DFT results

Compound, Symmetry, Theory, Volume [Å³/atom]
NbW, Fd-3m, PET-OMat-S (machine-learned potential), 17.1
Ta3WC2N2, Pmm2, DFT (PBEsol), 10.7